- CaCoP2O7 in P21/c: r2SCAN+U shifted to the HSE06 gap refractive index at 589 nm normal to the ab plane 1.67, n_b(589 nm) 1.67, refractive index n_a at 589 nm 1.68